gas-phase reaction HCl + Si(OH)3(Si(OH)3) → SiH(OH)3 + SiCl(OH)3, second reactant: a molecular model of an oxygen vacancy, which is an Si-Si bond; surface modeled: silica; ωB97M-V//ωB97X-D3(BJ); Eckart tunneling coefficient of the highest-lying transition state at 100 °C: 1.8; Eckart tunneling coefficient of the highest-lying transition state at 200 °C: 1.4; Eckart tunneling coefficient of the highest-lying transition state at 300 °C: 1.3; Eckart tunneling coefficient of the highest-lying transition state at 400 °C: 1.2
amorphous InGaZnO4 (cooled at 3 K/ps), Zn atom (bonded to 5 O at 1.96 to 2.40 Å), defect-free, quenched sample 2; r²SCAN with semicore states (remark: such values missed their lab check; a learned potential made the glass); nuclear quadrupole coupling constant C_Q of ⁶⁷Zn: -28.7 MHz
solid Ti(C7H9N)Br4 (C7H9N has SMILES Cc1cccc(C)n1), molecular solid, SG C2, 2 f.u./primitive cell; PBE0-D4//rev-vdW-DF2 (remark: the same calculation in rev-vdW-DF2 missed its lab check on differences between like compounds; melting and decomposition are ignored; this method overstates metal-organics' vapor pressures, on average over tenfold); log10 vapour pressure (Pa) at 25 °C: -3.6; log10 vapour pressure (Pa) at 125 °C: 1.3; log10 vapour pressure (Pa) at 175 °C: 2.9; log10 vapour pressure (Pa) at 225 °C: 4.2; T_sub at a vapor pressure of 1 Torr: 422 K
C [Fd-3m], W at a substitutional site (W_C), q = +1, S = 1/2, n_def = 1 × 10²⁰ cm⁻³, no scattering by free electrons or holes; HSE06 (partly with r²SCAN force constants) + T-matrix and Boltzmann transport (remark: the same calculation in r2SCAN missed its lab check on dopants that give free carriers; leaves out scattering by the defect's spin or reorientation; rough, as its electronic state depends on the k-points; the force constants are rough); lattice thermal conductivity at 300 K with a boundary scattering length of 20 nm: 59.7 W/m·K; lattice thermal conductivity at 300 K with a boundary scattering length of 100 nm: 147 W/m·K; lattice thermal conductivity at 300 K with a boundary scattering length of 1000 nm: 247 W/m·K
Ir [Fm-3m], suspended (100)-oriented film, 0.77 nm in thickness,, thickness: 4 atomic layers, top-side adsorbate: ordered H at 6.7 atoms/nm², temperature: 300 K, transport direction: [001]; RPBE on rescaled r²SCAN geometries (remark: not checked against measurements); Sharvin conductance per unit width with EF shifted by -0.2 eV: 18.4 G₀/nm; Sharvin conductance per unit width with EF shifted by -0.1 eV: 18.9 G₀/nm; Sharvin conductance per unit width with EF shifted by +0.1 eV: 16.0 G₀/nm; Sharvin conductance per unit width with EF shifted by +0.2 eV: 15.2 G₀/nm
the gas-phase dissociative ionization e⁻ + WOCl3 → WOCl2 + Cl⁺ + 2 e⁻; B2GP-PLYP-D3(BJ)//ωB97X-D3(BJ) (remark: not checked against measurements; a ground state's spin is unsure); thermochemical threshold Eth(0 K): 16.76 eV
reaction Ru(acac)3* → Ru(CH3C(O)CHC(CH2)O)(acac)2* + H* on Ru(0001) precovered with 1.3 acac per nm², 1.59 nm² cell, acac: acetylacetonate; optB88-vdW//rev-vdW-DF2 (remark: the same calculation in rev-vdW-DF2 missed its lab check on clean surfaces' barriers; any barrier to entering the layer is left out); transition-state energy referenced to the vapor-phase reactant: -2.30 eV
gaseous BOI, name: iodooxoboron; r²SCAN-D4//ωB97X-D3(BJ) (remark: not checked against measurements); vertical ionisation energy (VIE): 10.80 eV; ionization energy (adiabatic): 10.79 eV; adiabatic electron affinity (AEA): 0.90 eV; VDE (anion): 2.47 eV